{"compound": "Nb2C", "space_group": "P-3m1", "system": "-0.5% biaxial strain in the (0001) plane", "method": "r2SCAN meta-GGA", "mean atomic volume [Å3/atom]": 14}
{"compound": "monoclinic Cd2MnZnTe4", "space_group": "Cm", "system": "+3% uniaxial strain along [100]", "method": "r2SCAN0", "maximum local spin moment [μB]": 4.536}
{"compound": "Cd5HgS6", "space_group": "P3m1", "method": "PET-OMat-S (machine-learned potential)", "remark": "without LO-TO splitting", "top zone-centre optical mode [cm-1]": 280}
{"compound": "hexagonal GaBNSb", "space_group": "P-6m2", "method": "PBE+D3(BJ)", "enthalpy of formation [eV atom⁻¹]": 0.6}
{"compound": "diamond-cubic Ge", "space_group": "Fd-3m", "method": "GFN1-xTB (tight binding)", "bulk modulus B [GPa]": 69, "measured": "bulk modulus = 75 GPa (diamond, 300 K)"}
{"compound": "Al2PAs", "space_group": "P3m1", "system": "+3.6% biaxial strain in the (0001) plane, other dimensions held", "method": "DFT (PBE)", "mean NN distance [angstrom]": 2.459, "shortest bond length from Al to its first coordination sphere [angstrom]": 2.420, "longest Al bond length in the first coordination shell [angstrom]": 2.517}
{"compound": "orthorhombic VTaO4", "space_group": "Cmmm", "method": "DFT (PBE)", "net spin moment [μB/atom]": 0.3}
{"compound": "MoS2", "system": "isolated sheet, +1.6% biaxial strain in its plane", "method": "DFT (PBEsol)", "lowest ω_opt(Γ) (< 0 if imaginary) [cm-1]": 281.2}
{"compound": "trigonal GaB5N5Sb", "space_group": "P3m1", "method": "DFT-LDA", "mean density of states in a window of roughly ±0.4 eV centred on E_F [states/eV per atom]": 0.265}
{"compound": "WO2", "system": "sheet", "method": "PBE0@PBE", "theoretical band-gap energy [eV]": 2.8}
{"compound": "GeSc2SeTe3", "space_group": "Imm2", "system": "-2.25% biaxial strain in the (100) plane, other dimensions held", "method": "PET-OMat-S (machine-learned potential)", "strain energy [meV per atom]": 9.458, "mean in-plane normal stress in the tension-positive convention [GPa]": -2.632}
{"compound": "trigonal HfZrSiO6", "space_group": "P3m1", "method": "vdW-DF-cx", "remark": "doubtful", "directionally averaged hole effective mass (harmonic mean) [m₀]": 1.353}
{"compound": "HfZr2GeO8", "space_group": "Pmm2", "method": "PET-OMat-S (machine-learned potential)", "mean atomic volume [Å3/atom]": 11}
{"compound": "hexagonal MnTe", "space_group": "P6_3/mmc", "method": "DFT (PBEsol)", "a-axis lattice constant [angstrom]": 3.971, "c-axis length [angstrom]": 6.190, "D_calc [g/cm3]": 7.172, "mean NN distance [angstrom]": 2.766, "shortest bond length from Mn to its first coordination sphere [angstrom]": 2.766, "longest Mn bond length in the first coordination shell [angstrom]": 3.095, "measured": "a = 4.12, c = 6.7 Å (NiAs type, composition may deviate from nominal); MnTe (α, NiAs type, P63/mmc): density = 6.14 g/cm³ (from older lattice constants, X-ray lattice constants)"}
{"compound": "SrTiGeO5", "space_group": "P21/c", "system": "-1.2% biaxial strain in the (001) plane", "method": "rigid-ion Morse (force field)", "remark": "doubtful", "strain energy [meV per atom]": 2.643, "mean in-plane normal stress in the tension-positive convention [GPa]": -2.725}
{"compound": "trigonal Ga2TeSe", "space_group": "P3m1", "system": "-2.4% biaxial strain in the (0001) plane", "method": "PBE+D3(BJ)", "remark": "doubtful", "electron band mass [m₀]": 0.11}